Calculated properties

TmHg3 [P63/mmc] by DFT (r2SCAN) (remark: 4f moments left out) => magnetization M 0.00 Bohr magnetons per atom
Zn$_2$Ge$_2$SbP$_3$ [C2, #5] by hybrid DFT (HSE06) => magnetization M 0.00 Bohr magnetons per atom
Tl$_3$CuO$_2$ [C2/c, #15] by BEEF-vdW => magnetization M 0.00 Bohr magnetons per atom
InMo3Se3 [P63/m] by DFT (r2SCAN) => magnetization M 0.00 Bohr magnetons per atom
SrCu$_2$Ge [R$\bar{3}$m, #166] by DFT (PBEsol) => magnetization M 0.00 Bohr magnetons per atom
cubic silver phosphate by DFT (r2SCAN) => magnetization M 0.00 Bohr magnetons per atom
Lu$_2$ScRhC$_4$ [Immm, #71] by DFT (r2SCAN) => magnetization M 0.00 Bohr magnetons per atom
MgGa [P4/mmm, #123] by DFT (r2SCAN) => magnetization M 0.00 Bohr magnetons per atom